DFT results

We ran r2SCAN meta-GGA on Mo3ReS6Te2 (No. 25) and found that its density of states within about 0.4 eV of the Fermi energy is 0.245 states/eV per atom. When the (11-20) surface of NaCu4S4 (No. 164) (5.6 Å thick) is calculated with GGA-PBEsol, the E_surf is 0.49 J m⁻². When Zr substituting for Zn in LiNbO3-type ZnTiO3 (R3c) (1 in 8) is calculated with r2SCAN meta-GGA, the lattice parameter a is 5.131 Å, the cell length c is 13.77 Å, the avg. dopant–NN distance (6 neighbors) is 2.113 Å and the relative variation of the volume per atom is 1.628 %. When Sb substituting for Te in TeSe2 (C2) (1 in 8) is calculated with r2SCAN+rVV10 (remark: doubtful: it includes the strain energy of another functional's geometry), the ΔE_sub is -0.16 eV. We ran r2SCAN+rVV10 on Y_Sr in tetragonal SrTiO3 (No. 140) (1-in-8 replacement) and found that its ΔE_sub is -0.38 eV. When Nb_Si in Hf3Si2 (No. 127) (1-in-12 replacement) is calculated with OFR2, the density of states within about 0.4 eV of the Fermi energy is 0.642 states/eV per atom. We ran r2SCAN meta-GGA on Cl_C in Ni3InC (No. 166) (1-in-7 replacement) and found that its density of states within about 0.4 eV of the Fermi energy is 0.425 states/eV per atom. We ran r2SCAN meta-GGA on neutral Co_B in MnCo3B2 (No. 42) (36-atom supercell) and found that its density of states within about 0.4 eV of the Fermi energy is 0.592 states/eV per atom, its spin polarisation in the vicinity of the Fermi level is -23.31 %, its net spin magnetization integrated over the cell is 41.97 Bohr magnetons and its maximum spin magnetic moment on a single atom is 2.907 Bohr magnetons. When MoPd2Au2 (P-3m1) is calculated with HSE06 hybrid DFT, the theoretical bandgap is 0.00 eV. When Ag substituting for Ru in RuCoCu2 (P4/mmm) (1 in 9) is calculated with vdW-DF-cx, the density of states within about 0.4 eV of the Fermi energy is 1.163 states/eV per atom, the spin polarisation in the vicinity of the Fermi level is -35.76 % and the maximum spin magnetic moment on a single atom is 1.740 Bohr magnetons. When the (001) surface of FePt2 (No. 139) (11.3 Å thick) is calculated with rVV10, the density of states within about 0.2 eV of the Fermi energy is 0.870 states/eV per atom, the spin polarisation in the vicinity of the Fermi level is -24.82 % and the maximum spin magnetic moment on a single atom is 2.929 Bohr magnetons. We ran PET-OMat-S (machine-learned potential) on neutral v_Se (3-fold site) in Chevrel-phase EuMo6Se8 (30-atom supercell, referenced to the pure elements) and found that its energy of formation is 2.47 eV. We ran HSE06 hybrid DFT on CuSn4 (No. 68) and found that its theoretical bandgap is 0.00 eV. We ran HSE06 hybrid DFT on Cu_Co (6-fold site) in Co2Al5 (No. 194) (1-in-8 replacement) (remark: doubtful: it includes the strain energy of another functional's geometry) and found that its ΔE_sub is 1.27 eV. We ran HSE06 hybrid DFT on the (010) surface of Ga6P2As3Sb (Cm) (12.0 Å film) and found that its E_surf is 0.60 J m⁻². We ran GGA-PBEsol on CsZnAs (C2/m) and found that its theoretical direct gap Eg,dir is 1.012 eV. We ran r2SCAN+D3(BJ) on a 2D sheet of Nb2WS5Se (No. 8) (thickness 1 layer) and found that its ΔHf is -1.03 eV atom⁻¹. When the (110) surface of Ba3Ag2Zn4 (No. 12) (8.6 Å thick) is calculated with GGA-PBEsol, the workfunction is 2.85 eV. We ran GGA-PBEsol on Sr2ZnNBi (No. 11) and found that its arithmetic mean of the Voigt and Reuss shear moduli is 28.40 GPa, its Young's modulus (Voigt–Reuss–Hill average) is 70.61 GPa, its VRH Poisson's ratio is 0.243, its vL (polycrystal) is 3.695 km/s, its vt (polycrystal) is 2.152 km/s and its Debye temperature from elastic wave velocities is 242.7 K. When the (110) surface of Sc5SnBi4 (No. 87) (19.8 Å thick) is calculated with r2SCAN+SOC, the workfunction is 4.35 eV. When Ca2Cu4SiGe (P-3m1) is calculated with GGA-PBEsol, the volume per atom is 17.7 Å^3/atom. We ran GGA-PBEsol on Ag3Sn2Sb2 (No. 2) and found that its mean separation ⟨d⟩ between silver and its 7 closest neighbors is 2.850 Å. We ran r2SCAN+rVV10 on neutral v_Se (site 2 of 5) in Sn3GeS3Se5 (No. 156) (48-atom supercell) and found that its mean radial displacement of the defect's first coordination shell (positive outward) is -0.008 Å and its largest displacement of a host atom is 0.609 Å. When the (100) surface of LaRhGa (P4/nmm) (10.7 Å film) is calculated with DFT-LDA, the theoretical bandgap is 0.00 eV. We ran DFT-LDA on the (110) surface of La3CuO6 (No. 10) (9.5 Å thick) and found that its EA is 4.72 eV. When Ge4Sn5SiC6 (Cm) is calculated with r2SCAN meta-GGA, the theoretical bandgap is 0.00 eV. When La3MoW2N6 (No. 12) is calculated with r2SCAN meta-GGA, the density of states within about 0.4 eV of the Fermi energy is 0.321 states/eV per atom, the arithmetic mean of the Voigt and Reuss shear moduli is 121.5 GPa, the Young's modulus (Voigt–Reuss–Hill average) is 301.6 GPa, the VRH Poisson's ratio is 0.241, the vL (polycrystal) is 6.207 km/s and the vt (polycrystal) is 3.624 km/s. When the (100) surface of CaPt3P (No. 107) (8.0 Å thick) is calculated with HSEsol+SOC, the workfunction is 3.99 eV. When Y2Pt3AgGe4 (No. 115) is calculated with r2SCAN meta-GGA, the lattice parameter a is 4.271 Å and the cell length c is 10.26 Å. When AlPS2Se2 (No. 16) is calculated with r2SCAN+D3(BJ)-ATM, the theoretical largest gap near EF is 1.849 eV and the theoretical highest occupied to lowest unoccupied eigenvalue gap is 1.849 eV. When W substituting for Sc (8-fold site) in Sc3Zn2In (P4/mmm) (1 in 12) is calculated with mBEEF, the density of states within about 0.4 eV of the Fermi energy is 0.634 states/eV per atom. We ran HSE06 hybrid DFT on the (100) surface of Cs2AuBr7 (No. 139) (4.0 Å thick) and found that its VBM depth below vacuum is 6.48 eV.